DFT results

[ωB97M-V/C-PCM//B3LYP-D4] Si(OH)3–CH3 + HF (aqueous Si–C cleavage, low-k organosilicate cluster model), 2 additional explicit waters, etchant concentration 1 mol/L, associative mechanism, alternative to the lowest-energy path located (remark: this method missed its lab check): Δ‡G at 25 °C (greatest increase from the reactants or any preceding local minimum) = 181.7 kJ mol⁻¹
[r2SCAN+rVV10] SiO2(101) (α-cristobalite, 4.9 single silanols/nm²), reaction O-H* + Ta(OMe)5 → O-Ta(OMe)4* + MeOH (first ligand exchange), 1.63 nm² supercell: slab HOMO energy vs. vacuum after reaction (any gas-phase product removed) = -6.94 eV, post-reaction slab LUMO (vs. vacuum, any volatile product removed) = -1.57 eV, net change over the step in the simulation cell's out-of-plane dipole (positive outwards, initial surface to final surface, any gas-phase product removed) = 0.65 e Å